First-principles data

* Ca2Sc2O5 (P21/m): r²SCAN calculated lowest direct bandgap 3.65 eV
* monoclinic SrCo2GeO6 (C2/m): r²SCAN+U calculated lowest direct bandgap 3.43 eV
* rhombohedral Sc2OH4 (R3m): HSE calculated lowest direct bandgap 0.92 eV
* cubic In2Ge2O7: HSE calculated lowest direct bandgap 3.12 eV; vs measured: In2Ge2O7 (C2/m): band gap 4.43 eV
* cubic CsAgF6 (Pa-3): r²SCAN calculated lowest direct bandgap 2.21 eV
* orthorhombic BiGaO2(CO3) (Cmcm): r²SCAN+rVV10 calculated lowest direct bandgap 3.85 eV
* monoclinic GaS2 (Cc): r²SCAN+rVV10 calculated lowest direct bandgap 1.87 eV
* orthorhombic SrHgTa2O7 (Imma): HSE calculated lowest direct bandgap 4.59 eV, density ρ 8.61 g/cm^3, decomposition energy ΔEd (compound minus competing phases) -10 meV atom⁻¹
* Zr3O7 (Pc): r²SCAN+rVV10 calculated lowest direct bandgap 3.08 eV
* YAu3O6 (C2/m): r²SCAN calculated lowest direct bandgap 0.94 eV
* VMoF8 (C2/m): HSE06+D3 calculated lowest direct bandgap 1.51 eV, density ρ 3.94 g/cm^3
* AuSnO(BO3) (P-1): r²SCAN+rVV10 calculated lowest direct bandgap 1.58 eV
* orthorhombic AuTaO4 (Pbcm): r²SCAN calculated lowest direct bandgap 1.33 eV
* tetragonal AgBI4 (I-4): HSE calculated lowest direct bandgap 4.12 eV
* tetragonal Cs2ErInBr6 (I4/m): HSE (remark: 4f levels left out) calculated lowest direct bandgap 3.54 eV, calculated Eg^SOC 3.44 eV
* tetragonal BiCdO2Br (I4mm): HSE calculated lowest direct bandgap 2.91 eV
* orthorhombic LiGaAl3As3Se2 (Imm2): HSE calculated lowest direct bandgap 2.32 eV
* orthorhombic BaMn3Se4 (Cmcm): r²SCAN calculated lowest direct bandgap 1.54 eV
* TiNb2O5 (R-3): r²SCAN+U calculated lowest direct bandgap 0.28 eV
* monoclinic Tl5Y3S12 (C2): HSE calculated lowest direct bandgap 1.04 eV
* Ni2Mo3O8 (P63mc): HSE calculated lowest direct bandgap 2.79 eV
* tetragonal K2Cu2TiTe4 (P4_2/mcm): HSE calculated lowest direct bandgap 1.62 eV, calculated Eg^SOC 1.44 eV
* CdAlSbSe (Pca21): HSE calculated lowest direct bandgap 1.78 eV
* rhombohedral MgCoS2 (R3m): r²SCAN+rVV10 calculated lowest direct bandgap 1.30 eV
* tetragonal AgAlSiS4 (I-4): HSE calculated lowest direct bandgap 4.26 eV
* tetragonal NaLiTe (P4/nmm): HSE calculated lowest direct bandgap 3.12 eV
* monoclinic AgBi2SbO6 (P2_1): r²SCAN+rVV10 calculated lowest direct bandgap 2.77 eV
* tetragonal SrHI (P4/nmm): HSE calculated lowest direct bandgap 4.46 eV
* Sr2AgF7 (P21/c): r²SCAN calculated lowest direct bandgap 1.31 eV
* monoclinic MgVO2 (P2/c): HSE calculated lowest direct bandgap 3.38 eV
* hexagonal MnRh2O5H (P-6m2): r²SCAN+rVV10 calculated lowest direct bandgap 0.68 eV
* monoclinic VS3 (P2_1/m): r²SCAN+rVV10 calculated lowest direct bandgap 0.77 eV